beta-Na3AlF6 (Fm-3m): calculated and measured properties

### Density
| source | value | notes |
|---|---|---|
| DFT-PBE | 2.7 g/cm³ | calculated |
| expt. | 2.77 g/cm³ | cubic, high-temperature cubic form, X-ray |